- antipolar Pbca-HfO$_{2}$ with 3.12% of the host cations replaced by strontium and 6.25% by niobium, stress-free, one quasi-random Hf29Nb2SrO64 cell: HSE06 on r2SCAN+rVV10 geometries (remark: not checked against measurements) energy relative to the polar Pca21 phase -13.5 meV per formula unit
- (Sr, W)-codoped t-HfO$_{2}$ (P42/nmc) with dopants on 3.12% and 3.12% of cation sites, respectively, stress-free, one quasi-random Hf30SrWO64 cell: HSE06 on r2SCAN+rVV10 geometries (remark: the same calculation in r2SCAN+rVV10 missed its lab check; the tetragonal cell is distorted, and is tetragonal only on average) energy relative to the polar Pca21 phase 39.8 meV per formula unit
- monoclinic (P21/c) HfO2 with N on 3.12% of the anion sites and H on 3.12% of the anion sites, stress-free, Hf32O60N2H2 cell: r²SCAN (remark: not checked against measurements) energy relative to the polar Pca21 phase -78.3 meV per formula unit
- antipolar Pbca phase of Hf$_{0.5}$Zr$_{0.5}$O$_{2}$ with Tm substituted on 12.5% of the cation sites and 3.12% of the O sites vacant for charge compensation, stress-free, one quasi-random Hf14Zr14Tm4O62 cell: r2SCAN+rVV10 (remark: not checked against measurements) energy relative to the polar Pca21 phase -2.5 meV per formula unit
- antipolar orthorhombic (Pbca) Hf0.5Zr0.5O2 with Y on 12.5% of the cation sites and F on 6.25% of the anion sites, stress-free, one quasi-random Hf14Zr14Y4O60F4 cell: DFT-LDA (remark: not checked against measurements) energy relative to the polar Pca21 phase -11.9 meV per formula unit
- tetragonal (P42/nmc) ZrO2 with Y on 3.12% of the cation sites and H on 1.56% of the anion sites, stress-free, one quasi-random Zr31YO63H cell: GGA-PBEsol (remark: the same calculation in r2SCAN+rVV10 missed its lab check) energy relative to the polar Pca21 phase 23.4 meV per formula unit
- monoclinic (P21/c) ZrO2 with Ge on 3.12% of the cation sites and Sn on 3.12% of the cation sites, stress-free, one quasi-random Zr30GeSnO64 cell: GGA-PBEsol (remark: not checked against measurements) energy relative to the polar Pca21 phase -46.3 meV per formula unit
- antipolar orthorhombic (Pbca) Hf0.5Zr0.5O2 with Ca on 6.25% of the cation sites and Ta on 12.5% of the cation sites, stress-free, one quasi-random Hf13Zr13Ta4Ca2O64 cell: GGA-PBEsol (remark: not checked against measurements) energy relative to the polar Pca21 phase -12.2 meV per formula unit
- (Y, V)-codoped t-HfO$_{2}$ (P42/nmc) with dopants on 3.12% and 3.12% of cation sites, respectively, stress-free, one quasi-random Hf30YVO64 cell: GGA-PBEsol (remark: the same calculation in r2SCAN+rVV10 missed its lab check; the tetragonal cell is distorted, and is tetragonal only on average) energy relative to the polar Pca21 phase 31.7 meV per formula unit
- HfO$_{2}$:Al,Y (P21/c monoclinic), Al on 3.12% and Y on 3.12% of cation sites, compensating vacancies on 1.56% of O sites, stress-free, one quasi-random Hf30AlYO63 cell: HSE06 on r2SCAN+rVV10 geometries (remark: not checked against measurements) energy relative to the polar Pca21 phase -62.8 meV per formula unit
- tetragonal (P42/nmc) ZrO2 with Sr on 3.12% of the cation sites and Mo on 3.12% of the cation sites, stress-free, one quasi-random Zr30SrMoO64 cell: HSE06 on r2SCAN+rVV10 geometries (remark: the same calculation in r2SCAN+rVV10 missed its lab check) energy relative to the polar Pca21 phase 1.2 meV per formula unit
- ZrO$_{2}$:Ca,Nb (3.12 and 6.25 cat%, respectively) in the monoclinic P21/c phase, stress-free, one quasi-random Zr29Nb2CaO64 cell: DFT-LDA (remark: not checked against measurements) energy relative to the polar Pca21 phase -36.9 meV per formula unit